Calculated properties

crystal & symmetry & system & theory & remark & result \\
\hline
cubic scandium oxide & Ia-3 & Zr–N complex (Zr$_{Sc}$–N$_{O}$), ground-state configuration in each charge state & DFT-r2SCAN & the supercell may bias an open shell's anisotropy; not checked against measurements & lowest eigenvalue of the elastic dipole tensor in charge state +1, with the Fermi level at the VBM (positive for lattice expansion) 3.6 eV; elastic dipole P$_{mid}$ (intermediate eigenvalue, positive for outward expansion of the crystal), charge +1, E$_F$ = VBM 4.7 eV; largest principal elastic dipole component, q = +1, Fermi level referenced to and set at the VBM (positive sign for lattice dilation) 6.3 eV \\
amorphous Ga-Zn oxide (Ga:Zn = 1:1) & - & O atom (neighbours Ga at 1.83 Å (which has 4 O), Zn at 1.91 Å (4 O), Zn at 1.94 Å (3 O); 3.03 Å from the defect) at an O vacancy (charge 0; the missing O was bonded to 1 Ga and 2 Zn; nearest metals Ga at 1.5 Å, Zn at 1.6 Å, Zn at 1.8 Å, Zn at 2.9 Å and Zn at 3.8 Å) & LAK ΔSCF on r2SCAN geometries & not checked against measurements; a learned potential made the glass & O 1s core-level shift (CLS) from the mean O binding energy in the pristine film -0.86 eV \\
Cl-covered monoclinic HfO$_2$(-111), 9.2 Cl atoms/nm² & - & reaction Hf* + 4 Cl* + 3 Hacnac(g) → Hf vacancy + HfCl(acnac)3(g) + 3 HCl(g) (acnac = 4-iminopent-2-en-2-olate) at a top Hf atom (originally bonded to 4 O and 3 Cl), A = 1.31 nm² per surface cell & RPBE//r2SCAN+rVV10 & r2SCAN+rVV10 missed its lab check on which materials etch; includes the strain of a crowded layer; may include a rearrangement of the surface & total reaction energy per atom removed -1.64 eV \\
amorphous La$_2$Si$_2$O$_7$ with one added Rh atom & - & q = +2, ensemble mean over amorphous models, lowest-energy site in each & DFT-r2SCAN & a learned potential made the glass & Bader charge of Rh 0.95 e; spin moment of the whole cell (N↑ − N↓) 1 Bohr magnetons \\